Relaxed structures from a DFT study of N on O's site next to interstitial H in HfO2 (Pca21); on the O site with 3 Hf at a mean 2.10 Å

They can include metastable forms, forms that only their symmetry keeps from distorting, and reference structures, such as a clean host or a free molecule. Many lattices were held, and may come from another functional. Learned potentials proposed many of the starting structures, and made any amorphous part.

A supercell with the defect (1 H, 48 Hf, 1 N and 95 O atoms, charge +1, net moment 1 μB), relaxed in HSE06:
145
Lattice="-5.2461 -10.0602 5.0588 -5.2461 5.0301 -10.1176 5.2461 -5.0301 -10.1176" pbc="T T T"
Hf -0.147 -1.127 -17.808
O -1.381 -4.829 -16.418
O -1.428 0.118 -16.443
O -3.256 -2.839 -15.893
N -0.421 -2.161 -15.861
H 0.077 -1.499 -15.268
Hf -2.453 -6.216 -15.162
Hf 0.201 -4.055 -15.102
Hf -2.554 -1.108 -15.126
O -3.832 -5.211 -13.91
O -1.217 -4.89 -13.872
O -3.858 -0.171 -13.896
O -1.224 0.176 -13.92
O -4.54 -7.884 -13.377
O -1.918 -7.212 -13.356
O -4.527 -2.845 -13.376
O -1.915 -2.179 -13.395
O 0.697 -2.907 -13.319
Hf -2.799 -8.886 -12.642
Hf -5.423 -6.201 -12.649
Hf -0.177 -6.245 -12.59
Hf -2.798 -3.86 -12.63
Hf 2.452 -3.846 -12.623
Hf -0.182 -1.196 -12.621
Hf -2.795 1.194 -12.624
O -4.032 -10.218 -11.413
O -1.399 -9.864 -11.385
O -4.039 -5.219 -11.382
O 1.216 -5.223 -11.363
O -1.414 -4.848 -11.364
O 3.839 -4.844 -11.384
O -4.037 -0.188 -11.381
O -1.41 0.178 -11.385
O -5.965 -7.214 -10.854
O -3.331 -7.886 -10.829
O -0.71 -7.205 -10.806
O -3.336 -2.859 -10.841
O 1.921 -2.86 -10.819
O -5.962 -2.175 -10.828
O -0.715 -2.177 -10.826
O -3.329 2.171 -10.837
Hf -2.421 -11.216 -10.113
Hf -5.075 -8.864 -10.113
Hf 0.185 -8.893 -10.106
Hf -2.458 -6.202 -10.097
Hf 2.788 -6.198 -10.111
Hf -5.078 -3.863 -10.112
Hf 0.172 -3.861 -10.101
Hf -2.46 -1.175 -10.11
Hf -5.08 1.173 -10.114
O -3.859 -10.28 -8.87
O -1.223 -9.876 -8.86
O -3.845 -5.22 -8.851
O -6.465 -4.846 -8.86
O 4.015 -4.803 -8.875
O -3.848 -0.187 -8.851
O -1.227 0.194 -8.86
O 1.406 -5.222 -8.833
O -1.218 -4.844 -8.842
O -6.466 0.188 -8.844
O -1.915 -12.231 -8.315
O -4.542 -7.897 -8.314
O 0.718 -7.893 -8.293
O -7.159 -7.199 -8.31
O -1.92 -7.204 -8.288
O 3.354 -7.193 -8.295
O -4.541 -2.864 -8.303
O 0.704 -2.859 -8.297
O -7.163 -2.17 -8.299
O -1.923 -2.167 -8.301
O -4.527 2.18 -8.335
Hf -0.169 -11.229 -7.581
Hf -2.805 -8.897 -7.584
Hf 2.461 -8.884 -7.586
Hf -5.419 -6.2 -7.584
Hf -0.181 -6.208 -7.577
Hf -8.046 -3.864 -7.592
Hf -2.798 -3.86 -7.576
Hf 2.443 -3.848 -7.576
Hf -5.424 -1.188 -7.589
Hf -0.178 -1.165 -7.596
Hf -2.804 1.17 -7.6
O -4.032 -10.252 -6.33
O 1.23 -10.233 -6.323
O -1.403 -9.867 -6.332
O -9.273 -5.214 -6.334
O -4.034 -5.225 -6.323
O 1.186 -5.205 -6.303
O -6.65 -4.839 -6.33
O -1.416 -4.844 -6.315
O -3.994 -0.238 -6.323
O -1.411 0.203 -6.326
O -0.707 -12.22 -5.784
O -3.326 -7.897 -5.781
O -5.957 -7.206 -5.784
O -0.686 -7.2 -5.764
O -8.572 -2.856 -5.786
O -3.321 -2.88 -5.759
O 1.92 -2.875 -5.761
O -5.944 -2.161 -5.763
O -0.701 -2.162 -5.786
O -3.4 2.181 -5.766
Hf 0.175 -13.899 -5.076
Hf -2.449 -11.226 -5.053
Hf -5.072 -8.887 -5.057
Hf 0.185 -8.885 -5.051
Hf -7.687 -6.202 -5.063
Hf -2.45 -6.21 -5.051
Hf -5.07 -3.861 -5.051
Hf -2.423 -1.195 -5.056
Hf 0.147 -3.84 -5.043
O -3.844 -10.247 -3.801
O -1.207 -9.867 -3.805
O -9.086 -5.206 -3.822
O -3.84 -5.228 -3.795
O -6.464 -4.851 -3.799
O -1.218 -4.853 -3.787
O -3.817 -0.234 -3.767
O -1.215 0.179 -3.795
O -4.546 -7.893 -3.251
O -1.905 -2.191 -3.252
O -1.926 -12.218 -3.241
O -7.171 -7.198 -3.246
O -1.921 -7.206 -3.241
O -4.547 -2.88 -3.228
O 0.705 -2.857 -3.239
Hf -2.804 -8.89 -2.523
Hf -5.421 -6.205 -2.53
Hf -0.192 -6.213 -2.506
Hf -2.799 -3.867 -2.524
Hf -0.176 -1.172 -2.519
O -4.036 -10.254 -1.27
O -1.412 -9.875 -1.269
O -4.034 -5.228 -1.26
O -1.416 -4.845 -1.256
O -3.341 -7.893 -0.717
O -5.98 -7.213 -0.725
O -3.331 -2.86 -0.716
O -0.707 -2.161 -0.704
Hf -2.457 -11.233 0
Hf -5.077 -8.894 0.006
Hf -2.458 -6.209 0.01
O -3.842 -10.251 1.257
O -3.842 -5.22 1.267
O -4.542 -7.889 1.811
